Simulation summary

D024 Pt₃Ti, W(Ti) center (site 1 of 2), 1 in 8 / r2SCAN / lattice constant a: 5.543 Å / lattice constant c: 9.081 Å / mean distance from the doped site to its 12 nearest neighbours: 2.771 Å / change in volume per atom: 0.194 %